We ran r2SCAN+SOC on Sn substituting for Al in CoGa4Al [I4/mcm] (1 in 4) (remark: doubtful: it includes the strain energy of another functional's geometry) and found that its ΔE_sub is 0.98 eV.
When the (100) face of Al2BGaN4 [I-4, no. 82] (slab thickness = 8.5 Å) is calculated with mTASK (remark: doubtful: a missing or small moment may come from starting with too little spin, or none), the IP is 5.63 eV.
We ran r²SCAN on silicon substituting for germanium (next to 1 Ge, 3 Pd and 5 Zr) in Zr2PdGe2 (zirconium palladium germanide) [C2/m, no. 12] (substitution level 1/12) and found that its mean density of states in a window of roughly ±0.4 eV centred on E_F is 0.447 states/eV per atom.
When the (001) face of TiPd2 intermetallic [I4/mmm, no. 139] (slab thickness = 12.9 Å) is calculated with LDA, the mean density of states in a window of roughly ±0.2 eV centred on E_F is 0.898 states/eV per atom.
We ran r2SCAN+D3(BJ) on As3Cl3S2Se [R3, no. 146] and found that its formation enthalpy is -0.43 eV per atom.
We ran optB86b-vdW on the (111) face of Ca2Rh intermetallic [Fm-3m, no. 225] (slab thickness = 3.9 Å) and found that its mean density of states in a window of roughly ±0.2 eV centred on E_F is 0.808 states/eV per atom.
When HfZrBi [Pnma] is calculated with SevenNet-l3i5 (machine-learned potential), the formation enthalpy is -0.22 eV per atom.
When aluminum substituting for gallium in GaInSSe [C2/m, no. 12] (substitution level 1/6) is calculated with r2SCAN+rVV10, the ΔE_sub is -0.60 eV.
We ran PBEsol on As2Ba8Hg3P6Zn [P1, no. 1] and found that its mean separation ⟨d⟩ between zinc and its 4 closest neighbors is 2.634 Å.
When a neutral vacant nitrogen site (next to 3 Sc and 3 Y) in Y3Sc2InN6 (yttrium scandium indium nitride) [P-3m1, no. 164] (48 atoms per supercell, pure elements as reference) is calculated with HSE06 (remark: doubtful: it includes the strain energy of another functional's geometry), the ΔE_f is 3.64 eV.
When the (0001) face of Rh3In4 intermetallic [R-3m, no. 166] (slab thickness = 14.5 Å) is calculated with r²SCAN, the mean density of states in a window of roughly ±0.2 eV centred on E_F is 0.465 states/eV per atom.
When Al2Cu2SeTe3 [Cm, no. 8] is calculated with PBEsol, the formation enthalpy is -0.33 eV per atom.
We ran r2SCAN+SOC on the (110) face of Ti4InGa intermetallic [C2/m, no. 12] (slab thickness = 11.4 Å) and found that its mean density of states in a window of roughly ±0.2 eV centred on E_F is 0.965 states/eV per atom.
We ran HSE06 on Ge2Na2Se6Zn [Fmmm, no. 69] and found that its theoretical maximum bandgap in the neighbourhood of the Fermi energy is 2.429 eV and its theoretical occupied-unoccupied gap is 2.429 eV. In experiments on Ge2Na2Se6Zn (tetragonal), the band gap is 2.36 eV.
We ran r²SCAN on a neutral vacant ruthenium site in Hf3Ru2Ir intermetallic [P4/mmm, no. 123] (24 atoms per supercell, pure elements as reference) and found that its ΔE_f is 2.12 eV.
When neutral antisite copper on the niobium sublattice in NbCu2 intermetallic [P6_3/mmc, no. 194] (36-atom host supercell) is calculated with r2SCAN+SOC, the mean density of states in a window of roughly ±0.4 eV centred on E_F is 0.972 states/eV per atom.